Simulation summary

At the HSE06 level, an added O atom (bonded to 2 Si at 1.62 Å with an angle of 150°; 2.4 Å into the amorphous Si3N4 from the interface) at interstitial O (charge 0; 2.4 Å into the amorphous Si3N4 from the interface) in a stack of SiO2 on Si3N4 (remark: one small model of the interface; atoms move off their sites) shows an IAO partial charge on O in the ground state of -0.91 e.